First-principles data

- the aqueous cleavage of the Si-Br bond of Si(SiH3)3-Br (a cluster model of silicon after a halogen's etch) by HO2⁻ (keeping its O-O bond), 3 further explicit waters, etchant at 1 mol/L, associative path: ωB97M-V/SMD//B3LYP-D4 (remark: this method missed its lab check) electronic energy change on forming the intermediate adduct from the isolated reactants -131.7 kJ/mol